{"compound": "a-InGaZnO4 (cooling rate 3 K/ps)", "system": "O atom (bonded to 2 Ga and 1 Zn; 2.56 Å from the defect) at interstitial H (charge +1; as a hydroxyl; nearest metals Ga at 2.3 Å, Ga at 2.7 Å, In at 2.8 Å, Zn at 2.9 Å and In at 3.0 Å)", "method": "HSE06 on r2SCAN geometries", "remark": "such values missed their lab check; a learned potential made the glass; includes a lasting rearrangement of the glass", "¹⁷O quadrupolar coupling constant C_Q [MHz]": 4.77}
{"compound": "gas-phase reaction Si(NMe2)3(StBu) → Si(NMe2)3(SH) + Me2C=CH2", "method": "PBE0-D3(BJ)", "remark": "not checked against measurements", "one-step activation enthalpy at 298 K [kJ mol⁻¹]": 209.4, "S_TS − S_reactants at 298 K and 1 bar, single step [J/(mol K)]": 22}
{"compound": "amorphous SiO2 with 4.1 OH per nm²", "system": "tris(cyclopentadienyl)lanthanum adsorbed, 1.45 nm² cell", "method": "r2SCAN+rVV10", "remark": "not checked against measurements; one patch of a glass that a learned potential made; the slab has a lower form", "molecular adsorption energy (negative if bound) [eV]": -1.51}
{"compound": "gaseous WF3Cl2", "system": "name: dichlorotrifluorotungsten", "method": "ωB97X-D3(BJ)", "lowest Hirshfeld spin population on a single F atom": 0.01, "maximum Hirshfeld N_α − N_β on one F atom": 0.08, "lowest Hirshfeld spin population on a single Cl atom": 0.08, "maximum Hirshfeld N_α − N_β on one Cl atom": 0.09}